zinc-blende GaAs, tantalum interstitial, charge +1, spin 1, about C3v symmetry, nucleus: Ga with 4 As at 2.39 to 2.61 Å and 1 Ta at 2.52 Å, 2.52 Å from the atom with the most spin
functional: r2SCAN on HSE06 geometries
atomic spin population (Voronoi partitioning): 0.002 electrons